Compound & Symmetry & System & Functional & Calculated direct band gap [eV] \\
\hline
BiSb3Se2Te4 & Cm & sheet, 2 layers & RPBE+D3 & 0.481 \\
mercury(II) sulfate & Pmn2$_{1}$ & - & HSEsol & 3.671 \\
Zn2SnO4 & Pbam & (010) surface, 4.9 Å film & DFT-PBE & 1.635 \\
ordered In$_{0.5}$Ga$_{0.5}$Se$_{0.5}$Te$_{0.5}$ & P3m1 & 2D sheet, 2L & HSE06@PBE & 1.743 \\